Q: What does ωB97M-V//ωB97X-D3(BJ) give for the gas-phase oxidative addition Ir(C2H4)(acac) + NH3 → IrH(C2H4)(acac)(NH2) (acac: acetylacetonate) (remark: this method missed its lab check on activation energies)?
A: The activation enthalpy ΔH‡ at 298 K for the singlet pathway from isolated reactants is -54.3 kJ/mol.

Q: What does ωB97M-V//ωB97X-D3(BJ) give for the gas-phase ion-pair formation e⁻ + PO2F → POF⁺ + O⁻ + e⁻ (remark: not checked against measurements)?
A: The 0 K thermochemical threshold energy is 15.04 eV.